Relaxed structures from a DFT study of these cases:
- tricarbonyl(trimethylenemethane)ruthenium adsorbed on a full inhibitor layer of diethyl disulfide (bound by Et2S2 → 2 C2H5S*; 2.8 per nm²) on bare TiN(100)
- the reaction Ru(tmm)(CO)3 → Ru(tmm)(CO)2* + CO* (Ru(tmm)(CO)3 = tricarbonyl(trimethylenemethane)ruthenium) at a full inhibitor layer of diethyl disulfide (bound by Et2S2 → 2 C2H5S*; 2.8 per nm²) on bare TiN(100)
- the reaction [C2H5S]* + Ru(tmm)(CO)3 → [C2H5S]Ru(tmm)(CO)2* + CO (Ru(tmm)(CO)3 = tricarbonyl(trimethylenemethane)ruthenium) at a full inhibitor layer of diethyl disulfide (bound by Et2S2 → 2 C2H5S*; 2.8 per nm²) on bare TiN(100)
- tricarbonyl(trimethylenemethane)ruthenium adsorbed on a full inhibitor layer of diethyl disulfide (bound by Et2S2 → 2 C2H5S*; 2.8 per nm²), less one molecule per cell, on bare TiN(100)
- the reaction [C2H5S]* + Ru(tmm)(CO)3 → [C2H5S]Ru(tmm)(CO)2* + CO (Ru(tmm)(CO)3 = tricarbonyl(trimethylenemethane)ruthenium) at a full inhibitor layer of diethyl disulfide (bound by Et2S2 → 2 C2H5S*; 2.8 per nm²), less one molecule per cell, on bare TiN(100)
- the reaction Ru(tmm)(CO)3 → Ru(tmm)(CO)2* + CO* (Ru(tmm)(CO)3 = tricarbonyl(trimethylenemethane)ruthenium) at a full inhibitor layer of diethyl disulfide (bound by Et2S2 → 2 C2H5S*; 2.8 per nm²), less one molecule per cell, on bare TiN(100)

They can include metastable forms and reference structures, such as a clean host or a free molecule. Learned potentials proposed many of the starting structures, and made any amorphous part.

A slab (C27H56N80O3RuS10Ti80), relaxed in r2SCAN+rVV10 with the first 80 atoms held:
257
Lattice="13.3585 0 0 0 13.3585 0 0 0 30" pbc="T T F"
N 0 0 6
N 6.679 0 6
Ti 4.676 0.668 6
Ti 11.355 0.668 6
N 2.672 1.336 6
N 9.351 1.336 6
Ti 0.668 2.004 6
Ti 7.347 2.004 6
N 5.343 2.672 6
N 12.023 2.672 6
Ti 3.34 3.34 6
Ti 10.019 3.34 6
N 1.336 4.008 6
N 8.015 4.008 6
Ti 6.011 4.676 6
Ti 12.691 4.676 6
N 4.008 5.343 6
N 10.687 5.343 6
Ti 2.004 6.011 6
Ti 8.683 6.011 6
N 0 6.679 6
N 6.679 6.679 6
Ti 4.676 7.347 6
Ti 11.355 7.347 6
N 2.672 8.015 6
N 9.351 8.015 6
Ti 0.668 8.683 6
Ti 7.347 8.683 6
N 5.343 9.351 6
N 12.023 9.351 6
Ti 3.34 10.019 6
Ti 10.019 10.019 6
N 1.336 10.687 6
N 8.015 10.687 6
Ti 6.011 11.355 6
Ti 12.691 11.355 6
N 4.008 12.023 6
N 10.687 12.023 6
Ti 2.004 12.691 6
Ti 8.683 12.691 6
Ti 0 0 8.112
Ti 6.679 0 8.112
N 4.676 0.668 8.112
N 11.355 0.668 8.112
Ti 2.672 1.336 8.112
Ti 9.351 1.336 8.112
N 0.668 2.004 8.112
N 7.347 2.004 8.112
Ti 5.343 2.672 8.112
Ti 12.023 2.672 8.112
N 3.34 3.34 8.112
N 10.019 3.34 8.112
Ti 1.336 4.008 8.112
Ti 8.015 4.008 8.112
N 6.011 4.676 8.112
N 12.691 4.676 8.112
Ti 4.008 5.343 8.112
Ti 10.687 5.343 8.112
N 2.004 6.011 8.112
N 8.683 6.011 8.112
Ti 0 6.679 8.112
Ti 6.679 6.679 8.112
N 4.676 7.347 8.112
N 11.355 7.347 8.112
Ti 2.672 8.015 8.112
Ti 9.351 8.015 8.112
N 0.668 8.683 8.112
N 7.347 8.683 8.112
Ti 5.343 9.351 8.112
Ti 12.023 9.351 8.112
N 3.34 10.019 8.112
N 10.019 10.019 8.112
Ti 1.336 10.687 8.112
Ti 8.015 10.687 8.112
N 6.011 11.355 8.112
N 12.691 11.355 8.112
Ti 4.008 12.023 8.112
Ti 10.687 12.023 8.112
N 2.004 12.691 8.112
N 8.683 12.691 8.112
Ti 11.346 0.641 10.221
Ti 4.646 0.677 10.216
Ti 0.696 1.999 10.225
Ti 7.374 1.969 10.22
N 5.346 2.687 10.246
N 12.031 2.661 10.228
Ti 9.992 3.294 10.205
Ti 3.301 3.389 10.222
Ti 6.054 4.713 10.228
Ti 12.751 4.674 10.203
N 10.69 5.328 10.246
Ti 2.011 6.011 10.241
Ti 8.663 6.02 10.236
Ti 4.675 7.341 10.221
Ti 11.331 7.355 10.234
Ti 7.377 8.618 10.225
Ti 0.653 8.682 10.247
N 5.342 9.355 10.238
Ti 10.021 10.013 10.215
Ti 3.292 10.053 10.23
N 8.01 10.684 10.237
Ti 6.003 11.381 10.19
Ti 2.005 12.685 10.244
Ti 8.686 12.736 10.22
N 6.665 0.005 10.251
N 9.357 1.327 10.282
N 2.671 1.352 10.257
N 1.342 4.013 10.272
N 8.021 3.995 10.251
N 4.024 5.354 10.252
N 0 6.681 10.268
N 6.68 6.68 10.295
N 2.668 8.027 10.262
N 9.352 8.007 10.286
N 12.012 9.344 10.26
N 1.326 10.687 10.291
Ti 12.708 11.334 10.252
N 4.007 12.035 10.264
N 10.684 12.016 10.258
N 0.003 13.348 10.272
Ti 12.041 2.646 12.195
Ti 5.345 2.676 12.209
Ti 10.689 5.333 12.209
Ti 5.341 9.356 12.201
Ti 8.007 10.684 12.2
N 6.027 11.309 12.234
N 4.638 0.749 12.269
N 11.392 0.688 12.276
N 0.629 2.003 12.309
N 7.312 1.956 12.313
N 10.078 3.314 12.255
N 3.376 3.398 12.287
N 6.072 4.634 12.301
N 12.673 4.63 12.254
Ti 4.027 5.387 12.348
N 2.054 6.025 12.331
N 8.716 5.95 12.313
N 11.348 7.268 12.315
N 4.671 7.417 12.279
N 0.607 8.67 12.311
N 7.33 8.718 12.326
N 3.377 10.08 12.303
N 9.96 10.058 12.253
N 12.643 11.315 12.322
Ti 4.041 12.084 12.347
N 2.058 12.72 12.291
N 8.619 12.683 12.299
Ti 2.641 1.423 12.366
Ti 8.035 3.94 12.354
Ti 0.026 6.621 12.363
Ti 2.638 8.06 12.363
Ti 11.981 9.339 12.358
Ti 10.666 12.075 12.363
Ti 0.039 13.281 12.372
Ti 6.658 13.339 12.36
Ti 9.349 1.329 12.674
Ti 1.338 4.026 12.723
Ti 6.672 6.645 12.659
Ti 9.351 8.018 12.662
Ti 1.362 10.659 12.696
S 10.744 9.115 14.539
S 2.314 2.648 14.62
S 8.521 2.897 14.604
H 10.649 4.025 14.565
S 0.277 5.338 14.618
S 4.985 6.079 14.576
S 1.973 8.99 14.586
S 0.92 12.203 14.597
S 5.614 12.586 14.551
S 10.372 13.225 14.571
S 8.121 7.142 14.664
H 4.792 1.459 14.864
H 5.644 3.789 14.941
H 6.613 8.996 14.928
H 4.038 10.178 14.92
H 8.282 12.131 15.033
H 0.046 2.047 15.164
H 2.284 6.487 15.261
H 12.169 11.289 15.284
C 9.914 3.808 15.353
H 11.139 6.9 15.382
C 5.223 0.71 15.537
C 3.448 9.49 15.535
C 5.655 4.694 15.554
H 12.534 7.951 15.584
C 7.398 8.567 15.559
H 8.193 9.312 15.65
C 9.167 12.366 15.633
C 0.995 2.005 15.709
H 9.508 4.766 15.687
H 6.706 4.93 15.736
C 11.451 7.898 15.695
H 4.034 8.578 15.688
C 1.592 5.83 15.785
C 13.113 11.475 15.796
H 1.23 0.953 15.854
H 6.17 1.103 15.915
H 9.642 11.422 15.915
H 2.129 4.91 16.008
H 11.028 2.126 16.135
H 0.176 10.507 16.081
H 3.318 0.012 16.269
C 10.586 3.059 16.487
H 8.355 0.783 16.561
C 4.253 0.416 16.665
H 3.898 4.099 16.663
H 2.533 11.064 16.701
H 12.467 13.324 16.717
H 6.056 7.438 16.824
H 0.513 3.725 16.945
H 11.378 3.676 16.923
C 4.907 4.463 16.854
H 0.697 7.483 16.868
C 6.843 8.187 16.919
C 3.095 10.143 16.86
C 8.776 13.18 16.854
C 0.89 2.709 17.049
C 12.912 12.37 17.007
C 1.082 6.481 17.058
C 11.024 8.187 17.123
H 4.029 1.332 17.217
H 9.94 8.109 17.232
H 9.866 2.818 17.269
H 5.429 3.708 17.449
H 4.836 5.382 17.441
H 6.417 9.071 17.402
H 11.324 9.193 17.426
H 4.008 10.396 17.406
H 8.025 12.641 17.439
H 4.674 13.048 17.363
H 9.64 0.012 17.495
H 0.292 5.89 17.529
H 2.499 9.472 17.483
H 0.496 12.568 17.523
H 1.859 2.746 17.553
H 8.006 5.13 17.638
H 7.623 7.786 17.568
H 0.197 2.16 17.691
H 12.233 11.886 17.716
H 1.906 6.571 17.772
H 11.488 7.473 17.81
H 9.772 5.423 18.054
C 8.755 5.293 18.405
O 6.852 1.804 18.771
C 7.511 2.573 19.304
H 6.273 5.409 19.363
C 8.364 5.915 19.631
O 11.287 2.546 19.844
C 10.26 3.033 19.97
C 7.056 5.568 20.093
Ru 8.572 3.914 20.161
H 10.407 6.098 20.336
C 9.377 5.954 20.638
H 6.74 5.91 21.071
H 9.116 6.309 21.628
C 8.228 3.351 21.957
O 8.016 3.058 23.042

A slab (C27H56N80O3RuS10Ti80), relaxed in r2SCAN+rVV10 with the first 80 atoms held:
257
Lattice="13.3585 0 0 0 13.3585 0 0 0 30" pbc="T T F"
N 0 0 6
N 6.679 0 6
Ti 4.676 0.668 6
Ti 11.355 0.668 6
N 2.672 1.336 6
N 9.351 1.336 6
Ti 0.668 2.004 6
Ti 7.347 2.004 6
N 5.343 2.672 6
N 12.023 2.672 6
Ti 3.34 3.34 6
Ti 10.019 3.34 6
N 1.336 4.008 6
N 8.015 4.008 6
Ti 6.011 4.676 6
Ti 12.691 4.676 6
N 4.008 5.343 6
N 10.687 5.343 6
Ti 2.004 6.011 6
Ti 8.683 6.011 6
N 0 6.679 6
N 6.679 6.679 6
Ti 4.676 7.347 6
Ti 11.355 7.347 6
N 2.672 8.015 6
N 9.351 8.015 6
Ti 0.668 8.683 6
Ti 7.347 8.683 6
N 5.343 9.351 6
N 12.023 9.351 6
Ti 3.34 10.019 6
Ti 10.019 10.019 6
N 1.336 10.687 6
N 8.015 10.687 6
Ti 6.011 11.355 6
Ti 12.691 11.355 6
N 4.008 12.023 6
N 10.687 12.023 6
Ti 2.004 12.691 6
Ti 8.683 12.691 6
Ti 0 0 8.112
Ti 6.679 0 8.112
N 4.676 0.668 8.112
N 11.355 0.668 8.112
Ti 2.672 1.336 8.112
Ti 9.351 1.336 8.112
N 0.668 2.004 8.112
N 7.347 2.004 8.112
Ti 5.343 2.672 8.112
Ti 12.023 2.672 8.112
N 3.34 3.34 8.112
N 10.019 3.34 8.112
Ti 1.336 4.008 8.112
Ti 8.015 4.008 8.112
N 6.011 4.676 8.112
N 12.691 4.676 8.112
Ti 4.008 5.343 8.112
Ti 10.687 5.343 8.112
N 2.004 6.011 8.112
N 8.683 6.011 8.112
Ti 0 6.679 8.112
Ti 6.679 6.679 8.112
N 4.676 7.347 8.112
N 11.355 7.347 8.112
Ti 2.672 8.015 8.112
Ti 9.351 8.015 8.112
N 0.668 8.683 8.112
N 7.347 8.683 8.112
Ti 5.343 9.351 8.112
Ti 12.023 9.351 8.112
N 3.34 10.019 8.112
N 10.019 10.019 8.112
Ti 1.336 10.687 8.112
Ti 8.015 10.687 8.112
N 6.011 11.355 8.112
N 12.691 11.355 8.112
Ti 4.008 12.023 8.112
Ti 10.687 12.023 8.112
N 2.004 12.691 8.112
N 8.683 12.691 8.112
Ti 11.346 0.64 10.221
Ti 4.646 0.678 10.218
Ti 0.695 1.998 10.225
Ti 7.374 1.969 10.219
N 5.346 2.687 10.246
N 12.03 2.66 10.227
Ti 9.991 3.295 10.205
Ti 3.302 3.389 10.219
Ti 6.054 4.713 10.228
Ti 12.75 4.674 10.199
N 10.689 5.329 10.245
Ti 2.011 6.013 10.238
Ti 8.662 6.021 10.236
Ti 4.674 7.341 10.221
Ti 11.331 7.357 10.233
Ti 7.378 8.618 10.226
Ti 0.654 8.685 10.247
N 5.341 9.355 10.238
Ti 10.022 10.013 10.218
Ti 3.292 10.053 10.232
N 8.011 10.683 10.237
Ti 6.004 11.381 10.189
Ti 2.005 12.684 10.242
Ti 8.686 12.735 10.221
N 6.665 0.005 10.251
N 9.357 1.326 10.282
N 2.671 1.351 10.259
N 1.342 4.012 10.272
N 8.02 3.995 10.252
N 4.024 5.354 10.252
N -0.001 6.682 10.266
N 6.679 6.68 10.297
N 2.668 8.028 10.262
N 9.352 8.006 10.286
N 12.013 9.344 10.26
N 1.327 10.688 10.291
Ti 12.709 11.334 10.253
N 4.007 12.035 10.264
N 10.685 12.016 10.259
N 0.003 13.348 10.273
Ti 12.04 2.645 12.195
Ti 5.345 2.677 12.211
N 12.673 4.629 12.236
Ti 10.689 5.334 12.208
Ti 5.341 9.355 12.201
Ti 8.008 10.683 12.201
N 6.028 11.307 12.226
N 4.638 0.749 12.277
N 11.392 0.688 12.273
N 0.628 2 12.309
N 7.312 1.956 12.313
N 10.078 3.315 12.255
N 3.377 3.397 12.279
N 6.07 4.636 12.304
N 2.049 6.024 12.33
N 8.716 5.95 12.316
N 11.348 7.269 12.311
N 4.67 7.417 12.281
N 0.608 8.671 12.311
N 7.33 8.718 12.324
N 3.377 10.08 12.307
N 9.962 10.054 12.258
N 12.649 11.317 12.329
Ti 4.042 12.083 12.345
N 2.059 12.719 12.291
N 8.62 12.682 12.299
Ti 2.642 1.42 12.361
Ti 8.035 3.941 12.354
Ti 4.021 5.389 12.351
Ti 0.026 6.624 12.358
Ti 2.636 8.064 12.366
Ti 11.983 9.337 12.359
Ti 10.668 12.077 12.365
Ti 0.042 13.283 12.375
Ti 6.657 13.341 12.363
Ti 9.349 1.329 12.672
Ti 1.335 4.025 12.709
Ti 6.665 6.642 12.657
Ti 9.35 8.014 12.668
Ti 1.361 10.67 12.705
S 10.757 9.117 14.546
S 5.651 12.549 14.542
S 2.312 2.696 14.611
S 8.52 2.896 14.604
H 10.643 4.032 14.557
S 0.179 5.31 14.585
S 4.937 6.059 14.589
S 1.963 8.99 14.59
S 0.927 12.235 14.623
S 10.377 13.238 14.568
S 8.101 7.147 14.668
H 5.473 3.733 14.943
H 6.574 8.99 14.9
H 3.982 10.24 14.982
H 4.516 1.228 15.128
H 8.298 12.133 15.063
H 12.16 11.306 15.219
H 0.408 1.387 15.288
C 9.911 3.813 15.348
C 5.593 4.644 15.537
H 11.183 6.942 15.488
C 7.367 8.583 15.537
C 5.285 0.622 15.616
H 6.667 4.812 15.641
H 8.153 9.339 15.609
C 3.422 9.498 15.56
C 9.19 12.375 15.648
H 6.198 1.219 15.686
C 0.965 2.209 15.744
H 9.502 4.77 15.681
H 12.547 8.038 15.707
H 4.042 8.604 15.67
H 0.3 3.071 15.811
H 2.192 5.122 15.842
H 1.656 6.797 15.755
C 11.459 7.961 15.77
C 13.088 11.467 15.766
C 1.323 5.774 15.933
H 9.676 11.434 15.923
H 0.138 10.485 16.021
H 11.046 2.143 16.128
C 10.597 3.073 16.48
H 8.339 0.767 16.596
H 3.879 4.2 16.78
H 6.043 7.461 16.824
H 2.431 10.966 16.8
H 12.452 13.286 16.752
H 11.385 3.701 16.907
C 4.928 4.475 16.89
C 6.818 8.225 16.905
C 3.035 10.065 16.916
H 3.925 12.913 16.908
C 8.815 13.185 16.876
C 4.82 0.174 16.989
C 12.85 12.303 17.009
H 2.097 0.912 17.051
C 1.499 1.821 17.11
H 9.872 8.213 17.223
C 10.958 8.309 17.162
H 9.887 2.829 17.271
C 0.667 5.636 17.298
H 13.143 6.273 17.377
H 6.378 9.112 17.369
H 11.223 9.335 17.427
H 9.696 0.06 17.479
H 2.123 2.615 17.527
H 5.428 3.679 17.451
H 0.359 4.608 17.498
H 4.981 5.397 17.474
H 2.465 9.338 17.497
H 3.932 10.331 17.481
H 8.116 12.619 17.497
H 5.594 12.951 17.493
H 4.586 1.039 17.614
H 8.005 5.137 17.641
H 7.603 7.849 17.562
H 0.41 12.441 17.583
H 12.119 11.806 17.654
H 0.671 1.643 17.8
H 9.764 5.582 17.929
H 11.397 7.644 17.911
H 1.37 5.934 18.081
C 8.783 5.399 18.35
O 7.16 1.84 19
C 7.798 2.671 19.463
H 6.359 5.395 19.456
C 8.418 6.066 19.56
O 11.6 2.944 19.784
C 10.546 3.361 19.945
C 7.17 5.654 20.124
H 10.478 6.439 20.124
Ru 8.809 4.122 20.189
C 9.482 6.24 20.499
H 6.887 6.033 21.098
H 9.254 6.635 21.481
C 8.618 3.646 22.032
O 8.489 3.395 23.141

A slab (C27H56N80O3RuS10Ti80), relaxed in r2SCAN+rVV10 with the first 80 atoms held:
257
Lattice="13.3585 0 0 0 13.3585 0 0 0 30" pbc="T T F"
N 0 0 6
N 6.679 0 6
Ti 4.676 0.668 6
Ti 11.355 0.668 6
N 2.672 1.336 6
N 9.351 1.336 6
Ti 0.668 2.004 6
Ti 7.347 2.004 6
N 5.343 2.672 6
N 12.023 2.672 6
Ti 3.34 3.34 6
Ti 10.019 3.34 6
N 1.336 4.008 6
N 8.015 4.008 6
Ti 6.011 4.676 6
Ti 12.691 4.676 6
N 4.008 5.343 6
N 10.687 5.343 6
Ti 2.004 6.011 6
Ti 8.683 6.011 6
N 0 6.679 6
N 6.679 6.679 6
Ti 4.676 7.347 6
Ti 11.355 7.347 6
N 2.672 8.015 6
N 9.351 8.015 6
Ti 0.668 8.683 6
Ti 7.347 8.683 6
N 5.343 9.351 6
N 12.023 9.351 6
Ti 3.34 10.019 6
Ti 10.019 10.019 6
N 1.336 10.687 6
N 8.015 10.687 6
Ti 6.011 11.355 6
Ti 12.691 11.355 6
N 4.008 12.023 6
N 10.687 12.023 6
Ti 2.004 12.691 6
Ti 8.683 12.691 6
Ti 0 0 8.112
Ti 6.679 0 8.112
N 4.676 0.668 8.112
N 11.355 0.668 8.112
Ti 2.672 1.336 8.112
Ti 9.351 1.336 8.112
N 0.668 2.004 8.112
N 7.347 2.004 8.112
Ti 5.343 2.672 8.112
Ti 12.023 2.672 8.112
N 3.34 3.34 8.112
N 10.019 3.34 8.112
Ti 1.336 4.008 8.112
Ti 8.015 4.008 8.112
N 6.011 4.676 8.112
N 12.691 4.676 8.112
Ti 4.008 5.343 8.112
Ti 10.687 5.343 8.112
N 2.004 6.011 8.112
N 8.683 6.011 8.112
Ti 0 6.679 8.112
Ti 6.679 6.679 8.112
N 4.676 7.347 8.112
N 11.355 7.347 8.112
Ti 2.672 8.015 8.112
Ti 9.351 8.015 8.112
N 0.668 8.683 8.112
N 7.347 8.683 8.112
Ti 5.343 9.351 8.112
Ti 12.023 9.351 8.112
N 3.34 10.019 8.112
N 10.019 10.019 8.112
Ti 1.336 10.687 8.112
Ti 8.015 10.687 8.112
N 6.011 11.355 8.112
N 12.691 11.355 8.112
Ti 4.008 12.023 8.112
Ti 10.687 12.023 8.112
N 2.004 12.691 8.112
N 8.683 12.691 8.112
N 6.663 0.003 10.25
Ti 11.356 0.637 10.235
Ti 4.648 0.672 10.214
Ti 0.689 1.985 10.238
Ti 7.371 1.97 10.218
N 5.346 2.686 10.247
N 12.027 2.664 10.226
Ti 9.99 3.292 10.212
Ti 3.3 3.39 10.207
Ti 6.058 4.71 10.231
Ti 12.753 4.674 10.202
N 10.688 5.328 10.249
N 4.027 5.354 10.247
Ti 2.012 6.014 10.238
Ti 8.663 6.022 10.236
Ti 4.678 7.338 10.213
Ti 11.331 7.354 10.237
Ti 7.381 8.617 10.222
Ti 0.644 8.68 10.249
N 5.341 9.354 10.231
Ti 10.029 10.012 10.221
Ti 3.288 10.053 10.23
N 8.014 10.683 10.232
Ti 6.001 11.379 10.181
Ti 1.992 12.694 10.247
Ti 8.685 12.739 10.22
N 2.673 1.348 10.258
N 9.357 1.328 10.276
N 1.342 4.013 10.26
N 8.022 3.995 10.258
N -0.001 6.679 10.268
N 6.682 6.678 10.293
N 2.667 8.027 10.26
N 9.355 8.007 10.286
N 12.015 9.35 10.267
N 1.323 10.689 10.306
Ti 12.714 11.354 10.274
N 4 12.034 10.263
N 10.686 12.015 10.265
N 0.001 13.348 10.29
Ti 5.341 2.681 12.215
Ti 12.028 2.67 12.193
N 3.37 3.402 12.237
Ti 10.682 5.341 12.211
Ti 5.343 9.354 12.192
Ti 8.01 10.685 12.193
N 6.029 11.305 12.205
N 4.647 0.741 12.274
N 11.342 0.692 12.261
N 7.302 1.952 12.287
N 0.669 2.057 12.292
N 10.074 3.322 12.286
N 6.072 4.632 12.312
N 12.675 4.633 12.251
Ti 4.034 5.389 12.348
N 2.058 6.02 12.325
N 8.716 5.953 12.326
N 11.35 7.267 12.32
N 4.672 7.419 12.26
N 0.607 8.655 12.303
N 7.33 8.718 12.309
N 3.386 10.068 12.302
N 9.961 10.051 12.268
N 2.074 12.723 12.304
N 8.603 12.68 12.288
Ti 2.662 1.401 12.353
Ti 8.046 3.936 12.356
Ti 0.033 6.598 12.357
Ti 2.642 8.053 12.353
Ti 11.978 9.325 12.371
N 12.646 11.314 12.371
Ti 4.035 12.061 12.357
Ti 10.683 12.066 12.372
Ti 6.631 13.338 12.351
Ti 0.042 13.325 12.582
Ti 9.326 1.295 12.687
Ti 1.371 4.008 12.727
Ti 6.674 6.655 12.656
Ti 9.353 8.023 12.672
Ti 1.356 10.654 12.665
C 12.94 0.978 14.373
S 4.948 6.143 14.55
S 5.55 12.381 14.514
S 2.678 2.722 14.592
S 8.428 2.716 14.596
S 0.318 5.214 14.63
S 1.956 8.972 14.578
S 10.785 9.059 14.584
S 10.261 13.137 14.591
S 8.056 7.211 14.673
S 1.069 12.138 14.666
H 7.324 9.503 14.774
H 10.537 3.837 14.93
H 4.279 9.503 14.897
H 8.139 12.073 14.993
H 11.37 6.796 15.128
H 6.512 4.459 15.232
O 12.716 1.644 15.276
H 12.485 10.853 15.273
H 4.419 0.972 15.352
H 2.079 6.623 15.419
H 6.166 8.376 15.487
C 7.223 8.649 15.452
C 3.391 9.571 15.533
C 9.837 3.309 15.589
H 4.843 3.984 15.561
C 5.558 4.807 15.63
C 11.543 7.757 15.616
H 12.622 7.933 15.592
C 9.024 12.273 15.604
H 3.228 10.632 15.72
C 5.085 0.231 15.798
H 2.354 4.941 15.822
C 1.604 5.73 15.82
C 13.148 11.532 15.812
H 9.478 11.315 15.872
H 10.351 2.416 15.951
H 6.003 0.744 16.094
H 12.552 12.395 16.112
C 1.997 2.281 16.24
H 1.825 1.201 16.254
H 1.034 2.779 16.347
H 8.878 5.085 16.381
H 8.242 0.689 16.559
H 3.802 7.752 16.627
C 9.399 4.196 16.741
H 3.449 12.512 16.715
C 3.601 8.805 16.827
C 7.724 9.02 16.833
H 8.766 9.331 16.814
H 0.861 9.906 16.788
C 8.654 13.076 16.839
C 11.017 7.737 17.039
C 0.394 10.862 17.028
C 4.435 12.896 16.986
C 5.713 5.283 17.064
H 6.434 6.102 17.128
H 9.962 7.47 17.062
H 3.948 2.323 17.207
C 1.054 5.982 17.211
H 0.391 6.848 17.226
H 7.132 9.859 17.211
H 10.273 4.519 17.312
H 5.044 12.056 17.33
C 2.939 2.707 17.357
H 8.731 3.655 17.415
H 3.006 3.792 17.429
H 4.459 9.219 17.366
H 7.911 12.536 17.431
H 4.763 5.635 17.473
H 7.623 8.191 17.537
H 11.135 8.708 17.527
H 2.73 8.874 17.481
H 1.145 11.485 17.515
H 9.53 13.242 17.469
H 0.499 5.12 17.589
H 11.563 6.994 17.626
H 6.072 4.466 17.694
H 12.906 10.558 17.706
H 4.312 0.228 17.824
H 13.142 0.672 17.766
H 1.875 6.187 17.904
H 2.568 2.332 18.316
C 12.57 0.461 18.664
H 11.57 0.874 18.698
H 1.802 13.138 18.936
O 9.802 10.884 19.11
C 10.921 11.155 19.14
Ru 12.723 11.667 19.343
C 1.175 12.949 19.802
C 13.266 0.232 19.885
C 13.208 10.163 20.376
H 1.69 12.68 20.715
C 12.427 13.07 20.941
H 11.412 0.081 21.024
O 0.142 9.293 21.069
H 12.894 12.781 21.876
